formula & symmetry & system & theory & remark & result \\
\hline
alpha-quartz SiO2 & P3_221 & P replacing O (P_O), M_tot = 1 μ_B at q = +2, M_tot = 2 μ_B at q = +1, metastable state at q = +1 & r2SCAN & it has rearranged away from the named sites; a lower electronic state was found; such values missed their lab check & lattice relaxation energy in charge state +2, starting from the relaxed structure of charge state +1 1.58 eV; lattice relaxation energy in charge state +1, starting from the relaxed structure of charge state +2 3.17 eV \\
beta-Si3N4 & - & Rh replacing Si (Rh_Si), net magnetization 2 μB (q = -1), 3 μB (q = -2) & HISS & such values missed their lab check & lattice relaxation energy in charge state -1, starting from the relaxed structure of charge state -2 0.86 eV; Huang–Rhys factor for lattice relaxation after the charge-state change -2 → -1, evaluated in charge state -1 16; effective phonon energy at charge -1, -1/-2 configuration coordinate 44 meV; lattice relaxation energy in charge state -2, starting from the relaxed structure of charge state -1 0.93 eV; Huang–Rhys factor for lattice relaxation after the charge-state change -1 → -2, evaluated in charge state -2 18; effective phonon energy at charge -2, -1/-2 configuration coordinate 45 meV \\
baddeleyite-type HfO2 & - & Mo interstitial defect (Mo_i), net magnetization 1 μB (q = -3), 0 μB (q = -4) & HSE06 & one charge is never the lowest (negative U); such values missed their lab check & lattice relaxation energy in charge state -3, starting from the relaxed structure of charge state -4 0.96 eV; Huang–Rhys factor for lattice relaxation after the charge-state change -4 → -3, evaluated in charge state -3 43; effective phonon energy at charge -3, -3/-4 configuration coordinate 17 meV; lattice relaxation energy in charge state -4, starting from the relaxed structure of charge state -3 1.01 eV; Huang–Rhys factor for lattice relaxation after the charge-state change -3 → -4, evaluated in charge state -4 46; effective phonon energy at charge -4, -3/-4 configuration coordinate 17 meV \\
InGaZnO4 & P2/m & Mn replacing Ga (Mn_Ga), ordered-cation model, N↑ − N↓ equivalent to 4 μB at q = 0 and 5 μB at q = -1 & DD-r2SCAN & such values missed their lab check & lattice relaxation energy in charge state 0, starting from the relaxed structure of charge state -1 1.50 eV; Huang–Rhys factor for lattice relaxation after the charge-state change -1 → 0, evaluated in charge state 0 32; effective phonon energy at charge 0, 0/-1 configuration coordinate 43 meV; lattice relaxation energy in charge state -1, starting from the relaxed structure of charge state 0 1.51 eV; Huang–Rhys factor for lattice relaxation after the charge-state change 0 → -1, evaluated in charge state -1 39; effective phonon energy at charge -1, 0/-1 configuration coordinate 36 meV \\
monoclinic ZrO2 & P2_1/c & Os replacing Zr (Os_Zr), net magnetization 2 μB (q = +2), 3 μB (q = +1) & HSE06 & a lower electronic state was found; such values missed their lab check & lattice relaxation energy in charge state +2, starting from the relaxed structure of charge state +1 1.18 eV; Huang–Rhys factor for lattice relaxation after the charge-state change +1 → +2, evaluated in charge state +2 31; effective phonon energy at charge +2, +2/+1 configuration coordinate 33 meV; lattice relaxation energy in charge state +1, starting from the relaxed structure of charge state +2 1.78 eV; Huang–Rhys factor for lattice relaxation after the charge-state change +2 → +1, evaluated in charge state +1 68; effective phonon energy at charge +1, +2/+1 configuration coordinate 23 meV \\
zinc-blende SiGe & F-43m & Ga on Si's site next to a vacancy of Si, an ordered alloy, net spin 0 μB at charge -1 and 1 μB at charge -2 & HISS & the same atoms are lower as another defect; the spin is unsure; a lower electronic state was found; the pair isn't bound at some charges; such values missed their lab check & lattice relaxation energy in charge state -1, starting from the relaxed structure of charge state -2 0.13 eV; Huang–Rhys factor for lattice relaxation after the charge-state change -2 → -1, evaluated in charge state -1 9.9; effective phonon energy at charge -1, -1/-2 configuration coordinate 13 meV; lattice relaxation energy in charge state -2, starting from the relaxed structure of charge state -1 0.14 eV; Huang–Rhys factor for lattice relaxation after the charge-state change -1 → -2, evaluated in charge state -2 10; effective phonon energy at charge -2, -1/-2 configuration coordinate 14 meV \\
GaN & - & Os replacing Ga (Os_Ga), net magnetization 2 μB (q = +3), 1 μB (q = +2) & DD-r2SCAN & such values missed their lab check & lattice relaxation energy in charge state +3, starting from the relaxed structure of charge state +2 0.57 eV; Huang–Rhys factor for lattice relaxation after the charge-state change +2 → +3, evaluated in charge state +3 14; effective phonon energy at charge +3, +3/+2 configuration coordinate 35 meV; lattice relaxation energy in charge state +2, starting from the relaxed structure of charge state +3 0.55 eV; Huang–Rhys factor for lattice relaxation after the charge-state change +3 → +2, evaluated in charge state +2 13; effective phonon energy at charge +2, +3/+2 configuration coordinate 35 meV \\
bixbyite In2O3 & - & Mo replacing In (Mo_In), In site surrounded by 6 O atoms averaging 2.19 Å away, m_tot(q = +3) = 0 μB, m_tot(q = +2) = 1 μB & HSE06 & such values missed their lab check & lattice relaxation energy in charge state +3, starting from the relaxed structure of charge state +2 0.88 eV; Huang–Rhys factor for lattice relaxation after the charge-state change +2 → +3, evaluated in charge state +3 19; effective phonon energy at charge +3, +3/+2 configuration coordinate 42 meV; lattice relaxation energy in charge state +2, starting from the relaxed structure of charge state +3 0.91 eV; Huang–Rhys factor for lattice relaxation after the charge-state change +3 → +2, evaluated in charge state +2 20; effective phonon energy at charge +2, +3/+2 configuration coordinate 40 meV \\